Compound & Symmetry & Case & Theory & Remark & Highest phonon wavenumber at q = 0 (without LO–TO splitting) [cm-1] \\
\hline
CdZnSi2As4 & I-4 & +1% biaxial strain in the (100) plane & PBEsol & without LO-TO splitting & 384 \\
Y3PtNi2 & P4/mmm & - & PBEsol & without LO-TO splitting & 190 \\